rhombohedral LaNi2Si (#166) | r²SCAN + Boltzmann transport (remark: this method missed its lab check) | electrical resistivity due to phonon scattering at 673 K, current along a: 30.3 micro-ohm cm | phonon-limited electrical resistivity along c at 673 K: 115 micro-ohm cm | phonon-limited electrical resistivity at 673 K, averaged over directions: 40.2 micro-ohm cm
decomposition of adsorbed Mo(NH2)F4 to adsorbed MoF4 and NH2 over the Mo/N-terminated (001) surface of β-Mo2N | optB88-vdW//rev-vdW-DF2 (remark: the same calculation in rev-vdW-DF2 missed its lab check; the program warned about an electronic state) | forward activation barrier from the adsorbed reactant: 0.97 eV
tetragonal (P42/nmc) Hf0.5Zr0.5O2 with Y on 6.25% of the cation sites and compensating vacancies on 1.56% of the O sites, clamped to the polar phase's (111) plane at -2% biaxial strain, in its own lowest orientation, one quasi-random Hf15Zr15Y2O63 cell | r²SCAN+rVV10 (remark: the tetragonal cell is distorted, and is tetragonal only on average) | volume/cation: 33.47 Å³ | average in-plane normal stress, (σ1 + σ2)/2, tension positive: -2.0 GPa
hexafluoroacetylacetone (enol) adsorbed on chlorinated rutile TiO2(110), with 2.6 terminal Cl and 2.6 bridging Cl per nm², molecular adsorption, coverage 0.87 nm⁻² | r²SCAN+rVV10 (remark: not checked against measurements; depends on the slab's thickness) | ΔE_ads (negative means binding): -1.28 eV